Calculated properties

compound, space group, case, theory, remark, quadrupole coupling eQVzz/h of ⁹¹Zr [MHz]
monoclinic O2Zr, No. 14, "complex formed by aluminum incorporated on the zirconium sublattice and tantalum incorporated on the zirconium sublattice, charge -1, spin 1/2, about C1 symmetry, nucleus: Zr with 7 O at 2.06 to 2.34 Å, 3.24 Å from the atom with the most spin", PBEsol on HSE06 geometries, not checked against measurements, 21.5